First-principles data

Within r2SCAN+U, NaCaFeF$_6$ (P$\bar{3}$1c) (remark: the magnetic order is undecided) is found to have a net magnetic moment μ of 0.00 μB/atom.

MnTcF$_6$ (Fm$\bar{3}$m) was studied in r2SCAN+U (remark: the magnetic order is undecided), where its net magnetic moment μ equals 0.00 μB/atom.

SrSiP$_2$ (I$\bar{4}$2d) was studied in r2SCAN+rVV10, where its calculated E$_g$^dir equals 1.39 eV.

Within DFT (r2SCAN), BaSrYTaO$_6$ (F$\bar{4}$3m) is found to have a mass per unit volume of 6.61 g/cm^3, a signed distance to the hull of all other phases (positive above) of 37 meV per atom and an E$_{coh}$ per atom of 6.73 eV/atom.

Within r2SCAN+U, K$_2$FeBr$_4$ (P$\bar{1}$) is found to have a V/N of 34.2 Å3/atom.

La$_2$ScAlO$_6$ (R$\bar{3}$) was studied in hybrid DFT (HSE06), where its E$_f$ equals -3.54 eV/atom.

Within hybrid DFT (HSE06), SrBeSiO$_4$ (I$\bar{4}$) is found to have a calculated E$_g$^dir of 6.87 eV.

Within r2SCAN+D4, CI$_4$ (I$\bar{4}$2m) is found to have a magnitude of the lattice energy of 82.3 kJ mol⁻¹.

Within r2SCAN+U, AuCrO$_2$ (R$\bar{3}$m) is found to have a net magnetic moment μ of 0.00 μB/atom.

Within r2SCAN+U, Mg$_2$NiO$_3$ (Immm) is found to have a maximum local magnetic moment of 1.68 μ_B, a μ$_{0M}$ of 0.00 T and an energy gain of the FM state over the most stable alternative spin configuration of -47 meV per magnetic atom.

Within DFT (r2SCAN), SmCuTh$_2$N$_4$ (P$\bar{3}$m1) is found to have a mass per unit volume of 8.78 g/cm^3 and a signed distance to the hull of all other phases (positive above) of 79 meV per atom.

SrNpS$_2$ (R$\bar{3}$m) was studied in DFT (r2SCAN), where its maximum local magnetic moment equals 3.71 μ_B, its μ$_{0M}$ equals 0.00 T, its absolute DOS spin polarization at E$_F$ equals 0.0 % and its energy gain of the FM state over the most stable alternative spin configuration equals -223 meV per magnetic atom.

Within DFT (r2SCAN), RbCr2NS2 (P4/mmm) is found to have a V/N of 18.1 Å3/atom.

Within r2SCAN+rVV10, Mn$_2$NiP (P4/nmm) is found to have a mass per unit volume of 7.22 g/cm^3, a signed distance to the hull of all other phases (positive above) of 239 meV per atom, an E$_{coh}$ per atom of 4.15 eV/atom and a DOS at E$_F$ of 0.50 per eV per atom.

Within a test of r2SCAN's magnetic order (no splitting calculated), Cu$_2$BeO$_3$ (P$\bar{4}$m2) is found to have a mean AM spin splitting at the HSE06 level of 0.000 eV.

VRh2Zn (Fm-3m) was studied in DFT (PBE), where its V/N equals 13.7 Å3/atom.

CrMoI$_2$Cl$_4$ (Fdd2) was studied in r2SCAN+U+rVV10, where its E$_f$ equals -1.06 eV/atom.

Mn$_2$RuPt$_3$Zn$_2$ (P4/mmm) was studied in DFT (r2SCAN), where its mass per unit volume equals 13.49 g/cm^3, its E$_{coh}$ per atom equals 4.58 eV/atom and its DOS at E$_F$ equals 0.532 per eV per atom.

Within DFT (PBE), Fe$_2$Co$_2$N (P4/mmm) is found to have a maximum local magnetic moment of 2.18 μ_B, a μ$_{0M}$ of 1.73 T, an absolute DOS spin polarization at E$_F$ of 46 % and an energy gain of the FM state over the most stable alternative spin configuration of 71 meV per magnetic atom.

CsPbBi (C222$_1$) was studied in DFT (r2SCAN), where its V/N equals 44.2 Å3/atom.

Li$_3$Ni$_2$GaGe$_2$ (R3m) was studied in a learned potential, on a structure that the potential relaxed and DFT didn't, where its mean atomic volume of the structure optimised with a machine-learned potential and not with DFT equals 12.39 Å3/atom, its formation energy from a machine-learning potential on its own relaxed structure without DFT relaxation equals -0.370 eV/atom and its MLIP energy above competing phases (MLIP-relaxed structure, no DFT relaxation) equals 34 meV per atom.

SrFeTeO$_6$ (C2) was studied in r2SCAN+U, where its calculated E$_g$^dir equals 0.59 eV.

Within DFT (r2SCAN), KMoF$_4$ (C2/c) is found to have a V/N of 16.1 Å3/atom.

HgNiMnO$_4$ (Imma) was studied in DFT (PBE), where its mass per unit volume equals 7.62 g/cm^3, its signed distance to the hull of all other phases (positive above) equals 67 meV per atom, its E$_{coh}$ per atom equals 4.03 eV/atom and its DOS at E$_F$ equals 0.06 per eV per atom.

CsMnPt$_2$ (I$\bar{4}$2d) was studied in DFT (PBE), where its maximum local magnetic moment equals 3.21 μ_B, its μ$_{0M}$ equals 0.00 T, its absolute DOS spin polarization at E$_F$ equals 0.0 % and its energy gain of the FM state over the most stable alternative spin configuration equals -105 meV per magnetic atom.

Within r2SCAN+U+rVV10, VOBr2 (Ama2) (remark: the magnetic order is undecided) is found to have a maximum local magnetic moment of 0.77 μ_B, a μ$_{0M}$ of 0.14 T and an energy gain of the FM state over the most stable alternative spin configuration of 0.0 meV per magnetic atom.

Within DFT (r2SCAN), CaNi$_3$Mn$_4$O$_{12}$ (R3) is found to have an E$_f$ of -1.93 eV/atom.

CrAsO4 (P21/c) was studied in r2SCAN+U+rVV10, where its V/N equals 9.5 Å3/atom.

Within DFT (r2SCAN), Ca$_2$Ir$_2$Si (C2/c) is found to have a bulk modulus B$_0$ of 106 GPa.

Sr$_3$Mn$_3$W$_2$O$_{12}$ (C2) was studied in DFT (r2SCAN), where its calculated E$_g$^dir equals 1.35 eV.

Re$_4$PdAl$_3$ (P4/mmm) was studied in DFT (PBE), where its net magnetic moment μ equals 0.00 μB/atom.

Cs5AgAs2 (R-3m) was studied in hybrid DFT (HSE06), where its calculated bandgap energy equals 1.51 eV.